Computed values

Calculations on an O atom (bonded to 1 In and 2 Zn at 1.89 to 2.07 Å) in melt-quenched amorphous InGaZnO4 (quench rate 270 K/ps) (quenched, defect-free, sample ID 7) with LAK on r²SCAN geometries (remark: such values missed their lab check; a learned potential made the glass) yield a ¹⁷O C_Q of 3.51 MHz.